{"formula": "Ga4SiO8", "sg": "C2/m", "xc": "HSE06 hybrid DFT", "mean atomic volume [Å³/atom]": 10.5}
{"formula": "alpha-GaBr2", "sg": "Pnna", "case": "(001) surface, 15.0 Å film", "xc": "HSEsol", "IP [eV]": 7.31}
{"formula": "Ca2Cu4AlGe3", "sg": "C222", "case": "Fe substituting for Cu (site 2 of 3), 1 in 12", "xc": "r2SCAN+rVV10", "electronic density of states near the Fermi level (within about 0.4 eV) [states/eV per atom]": 0.383, "spin polarization near E_F [%]": -2.61, "maximum atom-resolved spin moment [μB]": 2.734}
{"formula": "CdCaI4", "sg": "C2/m", "xc": "rVV10", "hole effective mass m_h* harmonically averaged over directions [m0]": 0.584, "G_Hill [GPa]": 8.33, "E_Hill [GPa]": 21.65, "Voigt-Reuss-Hill Poisson ratio ν_VRH": 0.300}
{"formula": "Zn6Au8TiHf", "sg": "Cmmm", "xc": "r2SCAN meta-GGA", "electronic density of states near the Fermi level (within about 0.4 eV) [states/eV per atom]": 0.425, "mixing enthalpy with respect to Cmmm TiAu4Zn3 and Cmmm HfAu4Zn3 [meV per atom]": -1.917}
{"formula": "SnScSr (100) surface", "sg": "P4/nmm", "case": "film 9.5 angstroms in thickness", "xc": "HSE06 hybrid DFT", "computed E_g [eV]": 0.16}
{"formula": "SnAg2SSe2 (010) surface", "sg": "Cmc21", "case": "film 3.6 angstroms in thickness", "xc": "rMS-RPBEl", "remark": "doubtful: it includes the strain energy of another functional's geometry", "E_surf [J m-2]": 0.12}
{"formula": "Pt5Fe (110) surface", "sg": "P4/mmm", "case": "film 5.8 angstroms in thickness", "xc": "DFT (PBEsol)", "computed E_g [eV]": 0.00}
{"formula": "Al4GaNAs4", "sg": "Cm", "case": "Se on the As site (site 1 of 4), 1 out of 20", "xc": "DFT-LDA", "remark": "doubtful: it includes the strain energy of another functional's geometry", "substitutional energy [eV]": -0.20}
{"formula": "Zn2AgAu2Sr (10-10) surface", "sg": "P-3m1", "case": "film 7.7 angstroms in thickness", "xc": "DFT (PBEsol)", "electronic density of states near the Fermi level (within about 0.2 eV) [states/eV per atom]": 0.353}
{"formula": "Cu4PdSr2Sb3", "sg": "P-4m2", "case": "neutral Ar at an interstitial site, 30-atom simulation cell, with respect to the elemental phases", "xc": "r2SCAN meta-GGA", "E_f [eV]": 4.12}
{"formula": "TaOI2", "case": "neutral I vacancy (site 1 of 2) in a sheet, 32-atom simulation cell, with respect to the elemental phases", "xc": "DFT (PBEsol)", "E_f [eV]": 2.73}